First-principles data

At the r²SCAN level, TiO2 (space group C2/m) (remark: without LO-TO splitting) shows a top zone-centre optical mode of 805 cm-1. Experiment gives TiO2 (rutile, P42/mnm) a highest zone-centre phonon of 826 cm⁻¹ (Raman-active B2g mode).
According to r²SCAN, Pt2Si (space group I4/mmm) (+3.6% shear strain between [110] and [001]) (remark: without LO-TO splitting) has a top zone-centre optical mode of 351 cm-1.
According to HSE06+D3(BJ), VF2Cl2 (space group P2/c) (external pressure of 4.5 GPa) (remark: without LO-TO splitting) has a top zone-centre optical mode of 602 cm-1.
According to r²SCAN, Sn5S2Te3 (space group Cm) ((001) in-plane biaxial strain of +1%) (remark: without LO-TO splitting) has a top zone-centre optical mode of 226 cm-1.
According to HSE, CaRh2GaSi (space group I4mm) (remark: without LO-TO splitting) has a top zone-centre optical mode of 374 cm-1.
At the r²SCAN level, Sn5SSe3Te (space group R3m) (ε_[0001] = -0.75%, uniaxial) (remark: without LO-TO splitting) shows a top zone-centre optical mode of 195 cm-1.
According to PET-OMat-S (machine-learned potential), Ga2ZnMgSr (space group I-4m2) (remark: without LO-TO splitting) has a top zone-centre optical mode of 229 cm-1.
At the GGA-PBEsol level, Y2C3N6 (space group C2/m) ((001) in-plane biaxial strain of -2.4%) (remark: without LO-TO splitting) shows a top zone-centre optical mode of 2098 cm-1.
According to GGA-PBEsol, NaCsS (space group R-3m) (remark: without LO-TO splitting) has a top zone-centre optical mode of 223 cm-1.
At the r²SCAN level, In4Ni3Co (space group Im-3m) (remark: without LO-TO splitting) shows a top zone-centre optical mode of 218 cm-1.
At the r²SCAN level, MnCaSi2O6 (space group R-3) (under uniaxial strain of -3% in the [11-20] direction, other dimensions fixed) (remark: without LO-TO splitting) shows a top zone-centre optical mode of 1101 cm-1.
At the GGA-PBEsol level, In3Al2P5 (space group I-4m2) (remark: without LO-TO splitting) shows a top zone-centre optical mode of 423 cm-1.
According to PET-OMat-S (machine-learned potential), Al2B5N6P (space group R3m) (remark: without LO-TO splitting) has a top zone-centre optical mode of 1167 cm-1.
At the PET-OMat-S (machine-learned potential) level, Ti2LiAs3 (space group P-4m2) (remark: without LO-TO splitting) shows a top zone-centre optical mode of 416 cm-1.
According to HSE, SrBaNa2P2 (space group P-4m2) (remark: without LO-TO splitting) has a top zone-centre optical mode of 228 cm-1.
According to GGA-PBEsol, DyNaS2 (space group R-3m) ((11-20) in-plane biaxial strain of +1%) (remark: without LO-TO splitting) has a top zone-centre optical mode of 262 cm-1.
At the PET-OMat-S (machine-learned potential) level, BaCuAs (space group P-6m2) (remark: without LO-TO splitting) shows a top zone-centre optical mode of 167 cm-1.
At the SevenNet-0 (machine-learned potential) level, Ta5Si (space group R-3m) (remark: doubtful: the cells may differ in a second way, such as a distortion that only some of them made, so their differences needn't come from the stated change; without LO-TO splitting) shows a top zone-centre optical mode of 461 cm-1.
According to r²SCAN, La2ZrScGe2 (space group Immm) (at 8 GPa) (remark: without LO-TO splitting) has a top zone-centre optical mode of 268 cm-1.
According to rev-vdW-DF2, Mo3Ti (space group Fm-3m) (remark: without LO-TO splitting) has a top zone-centre optical mode of 294 cm-1.
According to HSE06+D3(BJ), H2AlBr5 (space group P1) (remark: without LO-TO splitting) has a top zone-centre optical mode of 2455 cm-1.
According to GGA-PBEsol, Cs5ClI4 (space group Immm) (remark: without LO-TO splitting) has a top zone-centre optical mode of 104 cm-1.
At the r²SCAN level, Al2BaS4 (space group I422) (remark: without LO-TO splitting) shows a top zone-centre optical mode of 516 cm-1.
At the MACE-MPA-0 (machine-learned potential) level, Bi5Ti2S12 (space group C2/m) (remark: without LO-TO splitting) shows a top zone-centre optical mode of 330 cm-1.
At the r²SCAN level, Ti2Se (space group P63/mmc) ((0001) in-plane biaxial strain of -2.4%) (remark: without LO-TO splitting) shows a top zone-centre optical mode of 339 cm-1.
At the MACE-MPA-0 (machine-learned potential) level, PtTa (space group Pmma) (remark: without LO-TO splitting) shows a top zone-centre optical mode of 143 cm-1.
According to GGA-PBEsol, Al3Rh2Ir (space group Cmmm) (remark: without LO-TO splitting) has a top zone-centre optical mode of 358 cm-1.
At the HSE level, ZrCuY3S7 (space group P63mc) (remark: without LO-TO splitting) shows a top zone-centre optical mode of 401 cm-1.
According to HSE12s, AlIn2Sb3 (space group Cm) (remark: without LO-TO splitting) has a top zone-centre optical mode of 224 cm-1.
According to MACE-MPA-0+D3(BJ) (machine-learned potential), Ta2YLuO8 (space group P2) (remark: without LO-TO splitting) has a top zone-centre optical mode of 792 cm-1.
At the HSE06+D3 level, ZnSrAsI (space group R-3m) (lattice fixed to that of CaZnAsI) (remark: without LO-TO splitting) shows a top zone-centre optical mode of 216 cm-1.
At the GGA-PBEsol level, Nb3TiB4 (space group Cm) (remark: without LO-TO splitting) shows a top zone-centre optical mode of 666 cm-1.